First-principles data

HSE06 on r2SCAN geometries predicts that a Ga atom (bonded to 4 O; 3.25 Å from the defect) at an O vacancy (charge +2; the missing O was bonded to 2 In and 1 Zn; nearest metals Zn at 2.0 Å, In at 2.0 Å, In at 2.6 Å, Ga at 3.1 Å and Ga at 3.2 Å) in amorphous InGaZnO4 quenched at 270 K/ps (remark: such values missed their lab check; a learned potential made the glass) has a quadrupole interaction constant C_Q of the ⁷¹Ga nucleus of 22.4 MHz.

PBE0-D3(BJ)//ωB97X-D3(BJ) gives the P + CF3 dissociation channel of the isolated P(CF3) molecule (remark: not checked against measurements) a bond dissociation energy at 0 K of 2.61 eV.

RPBE on rescaled rev-vdW-DF2 geometries gives a single Mo-for-Al substitution 2.2 Å under the mixed Al–Ir termination of IrAl(110) (remark: the same calculation in rev-vdW-DF2 missed its lab check on pure metals) a formation energy of substitutional Mo on the Al site (referenced to the elemental solids) of 2.44 eV and an energy change on moving the impurity to this site from an equivalent site 4.4 Å below the surface of -0.87 eV.

RPBE//rev-vdW-DF2 predicts that the reaction SiFI3* → SiFI2* + I* on Si-terminated NiSi2(111) (remark: the saddle is mainly another motion than the bond's breaking) has a transition-state energy referenced to the vapour-phase reactant of 0.73 eV.

HISS predicts that a near-interface N dangling bond back-bonded to three Ga for SiO2 on polar Al0.25Ga0.75N faces (N-face Al0.25Ga0.75N(000-1)/SiO2, interface no. 2, 1.1 Å on the Al0.25Ga0.75N side) (remark: one site in one model; the same calculation in HSE06 failed its lab check on Si and SiC) has a trap energy E_T − E_V for the 0/-1 transition, with respect to the Al0.25Ga0.75N valence band of 2.40 eV.

rev-vdW-DF2//r2SCAN+rVV10 gives the reaction HCl(g) → HCl(surface, split or whole) on surface obtained by adsorbing 3.1 HCl per nm² on the bare (111) face of bixbyite-structured Y2O3 (simulation cell with a 1.94 nm² cross-section parallel to the surface) (remark: not checked against measurements; a rebuilt layer, which a real surface needn't reach) a coverage-averaged reaction energy, 0 → this coverage of -2.59 eV and an average ΔE of reaction over the coverage range from 1.5 per nm² to the present coverage of -2.10 eV.

r2SCAN+rVV10 gives the band of the bend of SiH bonded to three Si (6 modes per cell) at the reacting site before the step Si-H* + Hf(NEtMe)4 → Si-Hf(NEtMe)3* + HNEtMe on Si(100)-(2×1), with one H on each dimer atom (1.2 nm² cell) (remark: not checked against measurements; this method's intensities are noisy on Si and Ge, and weak ones by twofold or more) a surface-normal component of the infrared intensity per cell of 0.4 km/mol.

PBEsol on rescaled r2SCAN geometries predicts that a freestanding (110) thin film (t = 2.27 nm) of Si2 W1 (I4/mmm) (10-atomic-layer film with current flowing along [1-1-1] at 300 K) (remark: not checked against measurements) has a ballistic Landauer conductance per unit width at μ − E_F = -0.2 eV of 11.1 G₀/nm, a ballistic Landauer conductance per unit width at μ − E_F = -0.1 eV of 9.24 G₀/nm, a ballistic Landauer conductance per unit width at μ − E_F = +0.1 eV of 9.18 G₀/nm and a ballistic Landauer conductance per unit width at μ − E_F = +0.2 eV of 8.58 G₀/nm.

HSE06 + transition-state theory with r2SCAN prefactors predicts that H at an interstitial site in amorphous In-Ga-Zn oxide (In:Ga:Zn = 1:3:2 at. ratio) (sample #1, 168 atoms) (remark: a learned potential made the glass; the activation energy is too high, to judge by measurements) has a log D (base 10, D in cm²/s) for the +1 charge state at 100 °C of -19.8, a log D (base 10, D in cm²/s) for the +1 charge state at 200 °C of -15.8, a log D (base 10, D in cm²/s) for the +1 charge state at 300 °C of -13.2 and a log D (base 10, D in cm²/s) for the +1 charge state at 400 °C of -11.4.

ωB97M-V/SMD//B3LYP-D4 gives the third transition state in the aqueous cleavage of the Si-O bond of Si(OH)2-O in the ring Si(OH)2O(SiH2O)4 (a cluster model of SiO2) by water (helped by H3PO4) (3 further explicit waters, etchant at 1 mol/L, associative path; at this point: Si-O breaks and H transfer) a Wiberg bond order between the central Si and the leaving O of 0.35, a central Si atomic charge (IAO) of 1.89 e and an IAO partial charge of the leaving oxygen atom of -0.85 e.

PBE0-D3(BJ) on r2SCAN+rVV10 geometries gives the reaction P-O + HF → P-F + H-O of one molecule with one P-O bond in borophosphosilicate glass (Si28B6P4O75, B:P:Si = 3:2:14) (one typical scissile bond of 1.56 Å, first coordination shell of the attacked P: 4 O, of the leaving O: 1 P and 1 Si subtending 151°) (remark: barely checked against measurements; the glass is a bond-switching model; other bonds change too; probably about 0.2 eV too low, to judge by coupled cluster on molecules; the highest of 3 saddles; the H passes by way of another atom; a higher saddle may lie on the way) a barrier height ΔE‡ relative to the infinitely separated molecule and glass of 1.05 eV and an E_TS − E(lowest state of the molecule beside the bond) of 1.49 eV.

ωB97M-V/C-PCM//B3LYP-D4 gives the Zn-O bond-breaking step in the etching of In, Ga, Zn or Sn oxide (e.g. IGZO or ITO, modeled by the Zn(OH)(H2O)2-OIn(OH)2(H2O) cluster) by aqueous OH⁻ (hydrolysis reaction, 3 additional explicit waters, etchant concentration 1 mol/L) (remark: this method missed its lab check; the change with temperature is unreliable; the metal has fewer neighbors than in many solids, so may react far more easily than its film; the metal may hold too few waters; ωB97M-V's barriers on metals are below measured ones; forms with a further bridge, which can be much lower, were left out) a log10 of the pseudo-first-order Eyring rate constant per bond in s⁻¹ at 80 °C and 1 mol/L etchant of 4.7.